[HSE06 on r2SCAN geometries] MgZnO2 (Pmc2₁) with 12.5% Ga substitution for Zn (2.6×10²¹ cm⁻³), chemically ordered alloy, periodic neutral impurities, r2SCAN lattice of the undoped host, spin-orbit coupling neglected (remark: this method missed its lab check): computed shift in band-gap energy when the undoped host is given as many electrons, balanced by a uniform positive background charge = -0.304 eV, blue shift of the absorption edge of the undoped host at the same electron concentration in jellium = 1.417 eV, conductivity effective mass of the undoped host with an equal electron concentration in jellium = 0.547 m0, unscreened plasma energy ħω_p of the undoped host at the same electron density in jellium = 2.58 eV